First-principles data

r2SCAN meta-GGA predicts that monoclinic Al₂Au₈Mg [C2/m] has an elastic tensor component C46 of 6.9 GPa.
r2SCAN+rVV10 gives triclinic C₁₂H₁₁NO₃ [P1̄] a CBM effective mass of 5.40 m₀.
r2SCAN meta-GGA predicts that NaN3 [R-3m] has a CBM effective mass of 1.60 m₀.
r2SCAN+U gives cubic Nb₃UK₄O₁₂ [Im3̄m] an average volume per atom of 13.6 Å^3/atom.
r2SCAN with spin–orbit coupling predicts that monoclinic KGeNbO₅ [C2/c] has a magnitude of the valence-band spin splitting of 0.00 meV, a valence-band spin-splitting coefficient α of 0.00 eV Å, a spin-orbit-induced spin splitting in the conduction band of 0.00 meV and a k-linear conduction-band spin-splitting coefficient of 0.00 eV Å.
r2SCAN meta-GGA gives monoclinic GaAg₃Ca₂ [Cm] a ħω_p of 3.74 eV, a √⟨v_F²⟩ of 4.62 ×10⁵ m/s, a bulk resistivity × electron mean free path of 17.9 ×10⁻¹⁶ Ω m², an ω_p,min of 2.79 eV, a largest intraband plasma frequency of 4.30 eV and a ρ_0λ along the best axis of 14.1 ×10⁻¹⁶ Ω m².
r2SCAN+U predicts that rhombohedral Pu₂Br₄F [R3̄m] has a magnetization M of 1.57 μ_B/atom.
r2SCAN+rVV10 gives monoclinic GaAgGe₂Se₆ [Cc] an average volume per atom of 26.4 Å^3/atom.
r2SCAN meta-GGA gives cubic PtCs₂F₆ [Fm3̄m] a shear elastic modulus of 7.3 GPa, a tensile modulus of 19.2 GPa, a Poisson's ratio ν of 0.31, a calculated density of 5.18 g/cc, a hydrostatic bulk modulus of 17.2 GPa and a universal anisotropy index A^U of 0.00.
r2SCAN meta-GGA predicts that tetragonal AlNi₆Hf [P4/mmm] has a ħω_p of 2.83 eV, a √⟨v_F²⟩ of 2.63 ×10⁵ m/s, a bulk resistivity × electron mean free path of 21.3 ×10⁻¹⁶ Ω m², an ω_p,min of 2.50 eV, a largest intraband plasma frequency of 2.98 eV and a ρ_0λ along the best axis of 19.8 ×10⁻¹⁶ Ω m².
r2SCAN+U predicts that hexagonal RhFe₂Ba₃O₉ [P6₃mc] has a heat of formation of -2.14 eV atom⁻¹.
r2SCAN+rVV10 predicts that monoclinic C₁₃H₁₈N₂O₄ [Cc] has a heat of formation of -0.35 eV atom⁻¹.